Task: estimate the EAM (force field) result for Ti3Ag [Pm-3m].
Answer: compression modulus 101 GPa

Task: estimate the PET-OMat-S (machine-learned potential) result for ordered Ge1.5Sn1.5N4 [#174].
Answer: compression modulus 92 GPa

Task: estimate the MACE-MPA-0 (machine-learned potential) result for Li5MoNAs2 [#123].
Answer: compression modulus 61 GPa

Experiment gives ZnAl2Se4 (defect chalcopyrite, I-4) a bulk modulus of 43.7 GPa (second-order Birch-Murnaghan fit, high-pressure X-ray diffraction).
Task: estimate the DFT (PBE) result for ZnAl2Se4 [#227].
Answer: compression modulus 67 GPa

Q: What does GFN1-xTB (tight binding) give for ZrSi5N8 [Pm]?
A: The compression modulus is 153 GPa.

Experimentally, Ru (hcp, P63/mmc) has a bulk modulus of 320.8 GPa.
Q: What does DFT (PBE) give for Ru [Fm-3m]?
A: The compression modulus is 312 GPa.

Task: estimate the DFT (r2SCAN) result for MoCo2Al [P4/mmm] (remark: doubtful: it relaxed to a cell whose proportions differ from the given one's by over 8%).
Answer: compression modulus 210 GPa

Q: What does GFN1-xTB (tight binding) give for SiGe [P63/mmc]?
A: The compression modulus is 105 GPa.

Q: What does rev-vdW-DF2 give for ordered SnTe0.5S0.5 [#123] (on the lattice of Pb2TeS)?
A: The compression modulus is 32 GPa.

Task: estimate the DFT (PBE) result for Sc2AlN3 [#119].
Answer: compression modulus 153 GPa

Q: What does DFT (r2SCAN) give for ordered Ca0.75Sr0.25 [#221]?
A: The compression modulus is 16 GPa.

Task: estimate the PET-OMAD-S (machine-learned potential) result for Sc3BSn [#221] (on the lattice of Sc3BPb).
Answer: compression modulus 79 GPa